Calculated properties

| compound | space group | system | theory | CBM depth below vacuum [eV] |
|---|---|---|---|---|
| CsTlClBr(110) surface | P4mm | 10.3 Å thick film | PBEsol | 2.13 |